First-principles data

PtTe(10-10) surface [P6_3/mmc], 3.7 Å thick film
functional: r2SCAN meta-GGA
work function φ: 4.78 eV

SrIrBN(100) surface [P4/nmm], 9.4 Å thick film
functional: r²SCAN+SOC
work function φ: 3.65 eV